Compound	Space group	System	Functional	Result
rock-salt hafnium(III) nitride (001) surface	Fm-3m, no. 225	d_slab = 9.1 Å	PBE	mean distance to the closest neighbouring atom 2.196 Å; slab thickness d between the centres of the outermost atoms 6.892 Å; minimum nearest-neighbour distance 2.121 Å
BiSb₃Se₂Te₄	Pm, no. 6	nanosheet, 1 ML	PBE+D3(BJ)	mean distance to the closest neighbouring atom 2.975 Å; vertical distance between the top and bottom atoms 7.149 Å; unit cell dimension a 4.181 Å; unit cell dimension b 7.251 Å
MoN₂Zr (11-20) surface	P-6m2, no. 187	d_slab = 9.0 Å	PBE	mean distance to the closest neighbouring atom 2.117 Å; slab thickness d between the centres of the outermost atoms 7.675 Å; minimum nearest-neighbour distance 2.032 Å
Al₅As₆In (010) surface	Cm, no. 8	d_slab = 6.1 Å	PBEsol	mean distance to the closest neighbouring atom 2.466 Å; slab thickness d between the centres of the outermost atoms 4.800 Å; minimum nearest-neighbour distance 2.441 Å
S₄SnTi	-	(110)-cut slab, thickness: approx. 8 Å, indexing: ordered cell, substitution: Te for outermost S	PBEsol	mean distance to the closest neighbouring atom 2.422 Å; vertical distance between the top and bottom atoms 6.285 Å; substituent–host NN distance in the slab 2.707 Å
TiSi	-	(010) film, about 8 Å thick, with Ta for the outermost Ti	PBE	mean distance to the closest neighbouring atom 2.642 Å; vertical distance between the top and bottom atoms 6.547 Å; substituent–host NN distance in the slab 2.641 Å
CuPt-ordered AlInP₂ (11-20) surface	R3m, no. 160	d_slab = 4.0 Å	PBE	mean distance to the closest neighbouring atom 2.365 Å; slab thickness d between the centres of the outermost atoms 2.658 Å; minimum nearest-neighbour distance 2.307 Å
SbScSeTe₂	R3m, no. 160	nanosheet, 1 ML	PBE+D3(BJ)	mean distance to the closest neighbouring atom 2.883 Å; vertical distance between the top and bottom atoms 6.892 Å; unit cell dimension a 4.071 Å
BCoFe (110) surface	Fmmm, no. 69	d_slab = 7.1 Å	PBEsol	mean distance to the closest neighbouring atom 2.030 Å; slab thickness d between the centres of the outermost atoms 6.377 Å; minimum nearest-neighbour distance 1.938 Å
ZrTiO4	P2/c	(001) surface, 7.6 Å film	PBEsol	mean distance to the closest neighbouring atom 1.922 Å; slab thickness d between the centres of the outermost atoms 6.066 Å; minimum nearest-neighbour distance 1.792 Å
PbSSeSn (11-20) surface	R3m, no. 160	d_slab = 6.3 Å	PBEsol	mean distance to the closest neighbouring atom 2.641 Å; slab thickness d between the centres of the outermost atoms 4.121 Å; minimum nearest-neighbour distance 2.423 Å
Si3C2Ge	Imm2	(100) surface, 8.0 Å film	PBEsol	mean distance to the closest neighbouring atom 1.954 Å; slab thickness d between the centres of the outermost atoms 7.934 Å; minimum nearest-neighbour distance 1.806 Å
Pt₃Te₂	I4/mmm, no. 139	nanosheet, 1 ML	PBE+D3(BJ)	mean distance to the closest neighbouring atom 2.645 Å; vertical distance between the top and bottom atoms 5.171 Å; unit cell dimension a 3.551 Å
W2S3Se	Cm	sheet, 2 layers	PBE+D3(BJ)	mean distance to the closest neighbouring atom 2.427 Å; vertical distance between the top and bottom atoms 9.707 Å; mean interlayer distance 6.179 Å
NaSi₂ (001) surface	P4₁32, no. 213	d_slab = 6.4 Å	PBEsol	mean distance to the closest neighbouring atom 2.548 Å; slab thickness d between the centres of the outermost atoms 5.662 Å; minimum nearest-neighbour distance 2.266 Å
niobium(IV) oxide (110) surface	I4₁/a, no. 88	d_slab = 6.9 Å	PBE	mean distance to the closest neighbouring atom 1.943 Å; slab thickness d between the centres of the outermost atoms 6.464 Å; minimum nearest-neighbour distance 1.887 Å